DFT results

Compound	Symmetry	Theory	Remark	Energy of mixing from Mg2BiAsO6 and Mg2SbAsO6 in the Cmcm structure [meV/atom]
Mg4BiSbAs2O12	No. 38	DFT (LDA)	doubtful: it includes the strain energy of another functional's geometry	-2.512